compound & space group & functional & result \\
\hline
Hf3Te2SH3Br3 & Cm & r2SCAN+D3(BJ) & mass per unit volume 7.343 g/cm^3; nearest-neighbor distance averaged over all atoms 2.412 Å; lattice parameter a 6.238 Å; lattice constant b 10.80 Å; c lattice constant 7.434 Å; interaxial angle β in the conventional cell 105.8 ° \\
SnHfO4 & C2/m & DFT (r2SCAN) & mass per unit volume 7.227 g/cm^3; nearest-neighbor distance averaged over all atoms 2.050 Å; lattice parameter a 11.18 Å; lattice constant b 3.999 Å; c lattice constant 7.966 Å; interaxial angle β in the conventional cell 111.2 ° \\
SnTiZrS6 & P3m1 & r2SCAN+D3(BJ) & mass per unit volume 3.839 g/cm^3; nearest-neighbor distance averaged over all atoms 2.519 Å; lattice parameter a 3.588 Å; c lattice constant 17.47 Å; average S-site bond length (3 nearest neighbors) 2.519 Å \\
Y2S & P4/nmm & DFT (r2SCAN) & mass per unit volume 4.500 g/cm^3; nearest-neighbor distance averaged over all atoms 2.725 Å; lattice parameter a 3.916 Å; c lattice constant 10.10 Å; average distance from the Y site to the atoms in its nearest-neighbour shell 2.760 Å \\